the 180° domain wall on (21-30) in wurtzite GaN, an IDB* with a kink every 2½ cells, whose step moves those kinks
functional: r²SCAN+rVV10
mean bond length of Ga (inside a domain): 1.944 Å
mean bond length of Ga (at the wall): 1.938 Å
mean bond length of Ga (at the moving wall's transition state): 1.935 Å